According to r2SCAN+rVV10 and r2SCAN, NH4AgMoS4 [I-4] has a Tr(ε_∞)/3 of 5.60.